the reaction cyclo[CH(O)CHCHCHCH]* + O* → cyclo[CCHCH(O)CHCH]* + OH* on Ru(10-11) / optB88-vdW//rev-vdW-DF2 (remark: the same calculation in rev-vdW-DF2 missed its lab check) / activation barrier with respect to the separately adsorbed reactants 1.67 eV
surface reaction CH$_{2}$CN* + O* ⟶ CHCN* + OH* on the Mo(110) slab / RPBE//rev-vdW-DF2 / activation barrier with respect to the separately adsorbed reactants 1.71 eV